Calculations on aqueous [Hf(C2H2O3)(H2O)6]²⁺ (dodecahedral, singlet, ligand bound by 1 alcohol O and 1 carboxyl O; ligand, in any protonation state: glycolate) with ωB97M-V/SMD//B3LYP-D4 with no outer waters yield a Wiberg bond index between Hf and the ligand alcohol O of 0.85, a Hf–ligand Wiberg bond order (carboxyl O donor) of 0.53, a minimum hafnium–water Wiberg bond index of 0.32 and a max Wiberg BO for Hf–aqua bonds of 0.40.